Computed values

Mg7ReP4N12 (space group P1), middle pair by PBEsol0 (remark: doubtful: it includes the strain energy of another functional's geometry) -> pair interaction energy (negative = attractive) -2.267 eV
UO$_{2}$F$_{2}$ (space group R$\bar{3}$m), two-dimensional (2D) nanosheet, 2L by TASK -> ionization potential (IP) 9.23 eV